DFT results

At the HSE06 level, Cs3NaTe in Pm-3m, #221 shows a calculated minimum direct energy gap of 0.843 eV. According to TPSS, Hf2N2Te in Immm has a calculated minimum direct energy gap of 0.875 eV. According to GW (G0W0 from HSE06), CdBe4SSe4 in I-4m2 has a calculated minimum direct energy gap of 3.779 eV. According to r2SCAN, SrMgTe2 in R-3m, #166 has a calculated minimum direct energy gap of 2.722 eV. According to r2SCAN, CsK2RbAu2P2 in Pm (+2% biaxial strain in the (001) plane) has a calculated minimum direct energy gap of 1.222 eV. At the evGW0@r2SCAN level, Mg5SSeTe3 in R3m, #160 (+1.6% uniaxial strain along [0001]) shows a calculated minimum direct energy gap of 3.134 eV. According to vdW-DF3-opt1, RbAgTe in P6_3/mmc, #194 has a calculated minimum direct energy gap of 0.348 eV. At the SCAN+rVV10 level, cubic SrTiO3 in Pm-3m, #221 (+2.25% shear strain between [110] and [001]) shows a calculated minimum direct energy gap of 2.571 eV. Experimentally, unstrained SrTiO3 (cubic perovskite, Pm-3m) has a smallest direct gap of 3.75 eV (Γ-Γ). According to HSE06, Ca3PtO4 in I4/mmm has a calculated minimum direct energy gap of 4.000 eV. At the HSE06 level, Ba2Ag5SbSe5S in Cm, #8 shows a calculated minimum direct energy gap of 1.623 eV and a reciprocal of the direction-averaged inverse hole effective mass of 0.793 m₀. According to PBE0, Pd2Cl5F3 in Cm, #8 (remark: doubtful) has a calculated minimum direct energy gap of 2.153 eV. According to MN15-L, stannite Ag2ZnSiSe4 in I-42m, #121 has a calculated minimum direct energy gap of 1.256 eV. According to HSE06, LiInP in P-3m1, #164 has a calculated minimum direct energy gap of 1.304 eV and a reciprocal of the direction-averaged inverse hole effective mass of 0.224 m₀. According to DD-r2SCANH, LiTiRhPb in F-43m has a calculated minimum direct energy gap of 1.758 eV. According to r2SCAN+D3(BJ), BaZn2O3 in Immm, #71 (on the lattice of SrZn2O3) has a calculated minimum direct energy gap of 2.686 eV. At the MVS level, Tl3In2Cl2Br3 in Cm, #8 (-1.2% biaxial strain in the (001) plane) shows a calculated minimum direct energy gap of 1.924 eV. According to HSE06, Sn3GeO8 in C2/m, #12 has a calculated minimum direct energy gap of 2.864 eV. At the HSEsol level, CaBiO2Cl in Cmcm, #63 shows a calculated minimum direct energy gap of 4.734 eV. At the r2SCAN+rVV10 level, Ag2ZnSnS4 in I-42m, #121 (+1.5% biaxial strain in the (001) plane) shows a calculated minimum direct energy gap of 0.598 eV. According to DD-RSH-CAM, Zn2SnSiN4 in I-4 (+2% biaxial strain in the (001) plane, other dimensions held) has a calculated minimum direct energy gap of 3.133 eV. At the HSE06 level, Pb4CdSTe4 in R-3m, #166 shows a calculated minimum direct energy gap of 1.089 eV. According to HSE06, Sn3N4 in Pnma, #62 (on the lattice of Zr3N4) has a calculated minimum direct energy gap of 1.428 eV. As measured, unstrained Sn3N4 (γ, spinel, Fd-3m) has a band gap of 1.55 eV. At the HSE06 level, AlInGa2As3Sb in Amm2, #38 shows a calculated minimum direct energy gap of 0.329 eV. According to DD-r2SCANH, rock-salt MgSe (-1.5% uniaxial strain along [111]) has a calculated minimum direct energy gap of 4.291 eV. Experiment gives unstrained MgSe (zinc blende, F-43m) a band gap of 4.05 eV (300 K).